Calculated properties

When Ti4Nb2C3Sb3 (C2/c) is calculated with r2SCAN, the number of 3d electrons per titanium atom in filled states is 2.9, the titanium 3d band centre (filled states only, Fermi level at zero) is -2.52 eV, the number of 4d electrons per niobium atom in filled states is 4.2, the niobium 4d band centre (filled states only, Fermi level at zero) is -3.14 eV, the number of 2p electrons per carbon atom in filled states is 3.3 and the carbon 2p band centre (filled states only, Fermi level at zero) is -3.81 eV.
When TlRuHF6 (P1) is calculated with r2SCAN, the number of 1s electrons per hydrogen atom in filled states is 0.3, the centre of gravity of the occupied H 1s states with respect to the top of the valence band is -9.55 eV, the number of 2p electrons per fluorine atom in filled states is 5.5 and the centre of gravity of the occupied F 2p states with respect to the top of the valence band is -4.79 eV.
We ran r2SCAN on KTlO2 (R-3m) and found that its number of 2p electrons per oxygen atom in filled states is 5.0 and its centre of gravity of the occupied O 2p states with respect to the top of the valence band is -1.41 eV.
We ran r2SCAN on BiFe4Sb12 (Im-3) and found that its number of 3d electrons per iron atom in filled states is 6.9, its iron 3d band centre (filled states only, Fermi level at zero) is -2.11 eV, its number of 6s electrons per bismuth atom in filled states is 1.9, its bismuth 6s band centre (filled states only, Fermi level at zero) is -11.06 eV, its number of 6p electrons per bismuth atom in filled states is 2.8 and its bismuth 6p band centre (filled states only, Fermi level at zero) is -2.95 eV.
We ran r2SCAN on La4ON3 (Cmmm) and found that its number of 2p electrons per nitrogen atom in filled states is 4.0 and its nitrogen 2p band centre (filled states only, Fermi level at zero) is -2.53 eV.
When CuTh2C2 (I4/mmm) is calculated with r2SCAN, the number of 6d electrons per thorium atom in filled states is 2.5, the number of 5f electrons per thorium atom in filled states is 0.5, the thorium 5f band centre (filled states only, Fermi level at zero) is -2.03 eV, the number of 3d electrons per copper atom in filled states is 9.5, the copper 3d band centre (filled states only, Fermi level at zero) is -3.73 eV and the number of 2p electrons per carbon atom in filled states is 3.2.
When Au2La5 (C2/c) is calculated with r2SCAN, the number of 5d electrons per lanthanum atom in filled states is 2.2, the lanthanum 5d band centre (filled states only, Fermi level at zero) is -1.29 eV, the number of 4f electrons per lanthanum atom in filled states is 0.1, the lanthanum 4f band centre (filled states only, Fermi level at zero) is -1.42 eV, the number of 5d electrons per gold atom in filled states is 9.4 and the gold 5d band centre (filled states only, Fermi level at zero) is -5.14 eV.
We ran r2SCAN on CuIrTi2 (Fm-3m) and found that its number of 3d electrons per titanium atom in filled states is 2.9, its titanium 3d band centre (filled states only, Fermi level at zero) is -2.47 eV, its number of 5d electrons per iridium atom in filled states is 7.9, its iridium 5d band centre (filled states only, Fermi level at zero) is -3.87 eV, its number of 3d electrons per copper atom in filled states is 9.7 and its copper 3d band centre (filled states only, Fermi level at zero) is -3.53 eV.
When CuMnLa2As2O2 (P-4m2) is calculated with r2SCAN, the number of 3d electrons per copper atom in filled states is 9.7, the copper 3d band centre (filled states only, Fermi level at zero) is -2.94 eV, the number of 4s electrons per arsenic atom in filled states is 1.7, the arsenic 4s band centre (filled states only, Fermi level at zero) is -11.09 eV, the number of 4p electrons per arsenic atom in filled states is 4.1 and the arsenic 4p band centre (filled states only, Fermi level at zero) is -2.91 eV.
We ran r2SCAN on In9Au4La11 (Cmmm) and found that its number of 5d electrons per lanthanum atom in filled states is 2.2, its lanthanum 5d band centre (filled states only, Fermi level at zero) is -2.08 eV, its number of 4f electrons per lanthanum atom in filled states is 0.2, its lanthanum 4f band centre (filled states only, Fermi level at zero) is -1.45 eV, its number of 5d electrons per gold atom in filled states is 9.5 and its gold 5d band centre (filled states only, Fermi level at zero) is -5.23 eV.
When strontium copper tungstate (I4/m) is calculated with r2SCAN, the number of 3d electrons per copper atom in filled states is 9.2, the centre of gravity of the occupied Cu 3d states with respect to the top of the valence band is -2.24 eV, the number of 5d electrons per tungsten atom in filled states is 3.1, the centre of gravity of the occupied W 5d states with respect to the top of the valence band is -5.22 eV, the number of 2p electrons per oxygen atom in filled states is 5.1 and the centre of gravity of the occupied O 2p states with respect to the top of the valence band is -3.19 eV.
We ran r²SCAN+rVV10 on BiSr2Fr2Sb (P4mm) and found that its number of 6s electrons per bismuth atom in filled states is 1.8, its centre of gravity of the occupied Bi 6s states with respect to the top of the valence band is -9.19 eV, its number of 6p electrons per bismuth atom in filled states is 4.8, its centre of gravity of the occupied Bi 6p states with respect to the top of the valence band is -0.47 eV, its number of 5s electrons per antimony atom in filled states is 1.8 and its centre of gravity of the occupied Sb 5s states with respect to the top of the valence band is -7.41 eV.
We ran r²SCAN+rVV10 on RhBa5P (P2_1/m) and found that its number of 5p electrons per barium atom in filled states is 6.0, its barium 5p band centre (filled states only, Fermi level at zero) is -14.24 eV, its number of 4d electrons per rhodium atom in filled states is 9.0, its rhodium 4d band centre (filled states only, Fermi level at zero) is -1.76 eV, its number of 3p electrons per phosphorus atom in filled states is 5.0 and its phosphorus 3p band centre (filled states only, Fermi level at zero) is -2.01 eV.
When lithium aluminum layered double hydroxide chloride (P6_3/mcm) is calculated with r²SCAN+rVV10, the number of 3p electrons per aluminum atom in filled states is 0.7, the centre of gravity of the occupied Al 3p states with respect to the top of the valence band is -4.00 eV, the number of 2p electrons per oxygen atom in filled states is 5.2, the centre of gravity of the occupied O 2p states with respect to the top of the valence band is -2.80 eV, the number of 1s electrons per hydrogen atom in filled states is 0.3 and the centre of gravity of the occupied H 1s states with respect to the top of the valence band is -5.68 eV.
We ran r2SCAN on TiCr2Se4 (Cm) and found that its number of 3d electrons per chromium atom in filled states is 4.8, its chromium 3d band centre (filled states only, Fermi level at zero) is -2.59 eV, its number of 3d electrons per titanium atom in filled states is 2.7, its titanium 3d band centre (filled states only, Fermi level at zero) is -2.68 eV, its number of 4p electrons per selenium atom in filled states is 4.6 and its selenium 4p band centre (filled states only, Fermi level at zero) is -3.87 eV.
When Fe3NbB2 (Cmmm) is calculated with r2SCAN, the number of 4d electrons per niobium atom in filled states is 4.1, the niobium 4d band centre (filled states only, Fermi level at zero) is -2.64 eV, the number of 3d electrons per iron atom in filled states is 6.8, the iron 3d band centre (filled states only, Fermi level at zero) is -2.67 eV, the number of 2p electrons per boron atom in filled states is 2.7 and the boron 2p band centre (filled states only, Fermi level at zero) is -4.32 eV.
We ran r2SCAN on meisserite (Na5UO2(HSO4)(SO4)3·H2O) and found that its number of 6d electrons per uranium atom in filled states is 1.7, its centre of gravity of the occupied U 6d states with respect to the top of the valence band is -4.04 eV, its number of 5f electrons per uranium atom in filled states is 2.6, its centre of gravity of the occupied U 5f states with respect to the top of the valence band is -2.07 eV, its number of 1s electrons per hydrogen atom in filled states is 0.4 and its centre of gravity of the occupied H 1s states with respect to the top of the valence band is -7.50 eV.
We ran r2SCAN on SnCuY3Se7 (P6_3) and found that its number of 4d electrons per yttrium atom in filled states is 1.7, its number of 3d electrons per copper atom in filled states is 9.7, its centre of gravity of the occupied Cu 3d states with respect to the top of the valence band is -1.69 eV, its number of 5s electrons per tin atom in filled states is 1.3, its centre of gravity of the occupied Sn 5s states with respect to the top of the valence band is -8.21 eV and its number of 5p electrons per tin atom in filled states is 2.0.
When Sc4SiPSe2 (P2/m) is calculated with r2SCAN, the number of 4p electrons per selenium atom in filled states is 4.8 and the selenium 4p band centre (filled states only, Fermi level at zero) is -4.55 eV.
We ran r2SCAN on K3GaF6 (R-3) and found that its number of 2p electrons per fluorine atom in filled states is 5.7 and its centre of gravity of the occupied F 2p states with respect to the top of the valence band is -0.90 eV.
We ran r2SCAN on Sn2Sc2Ca2O (I4/mmm) and found that its number of 3d electrons per scandium atom in filled states is 1.7, its scandium 3d band centre (filled states only, Fermi level at zero) is -2.72 eV, its number of 5s electrons per tin atom in filled states is 1.6, its tin 5s band centre (filled states only, Fermi level at zero) is -7.43 eV, its number of 5p electrons per tin atom in filled states is 3.9 and its tin 5p band centre (filled states only, Fermi level at zero) is -1.86 eV.
When V2AlNa3O8 (P-3m1) is calculated with r2SCAN, the number of 3p electrons per aluminum atom in filled states is 0.6, the centre of gravity of the occupied Al 3p states with respect to the top of the valence band is -4.28 eV, the number of 3d electrons per vanadium atom in filled states is 3.0, the centre of gravity of the occupied V 3d states with respect to the top of the valence band is -3.25 eV, the number of 2p electrons per oxygen atom in filled states is 4.9 and the centre of gravity of the occupied O 2p states with respect to the top of the valence band is -2.21 eV.
We ran r²SCAN+rVV10 on molybdenum ditelluride (Cmce) and found that its number of 4d electrons per molybdenum atom in filled states is 5.4, its centre of gravity of the occupied Mo 4d states with respect to the top of the valence band is -2.25 eV, its number of 5s electrons per tellurium atom in filled states is 1.8, its centre of gravity of the occupied Te 5s states with respect to the top of the valence band is -11.28 eV, its number of 5p electrons per tellurium atom in filled states is 4.1 and its centre of gravity of the occupied Te 5p states with respect to the top of the valence band is -3.01 eV.
When Nb4Pd4Pt3 (C2/m) is calculated with r2SCAN, the number of 4d electrons per niobium atom in filled states is 4.2, the niobium 4d band centre (filled states only, Fermi level at zero) is -2.53 eV, the number of 4d electrons per palladium atom in filled states is 9.2, the palladium 4d band centre (filled states only, Fermi level at zero) is -3.52 eV, the number of 5d electrons per platinum atom in filled states is 8.8 and the platinum 5d band centre (filled states only, Fermi level at zero) is -3.76 eV.